Computed values

Compound & Symmetry & Theory & Calculated band gap [eV] \\
\hline
GeSi2O6 & C2 & PBE0@PBE & 7.57 \\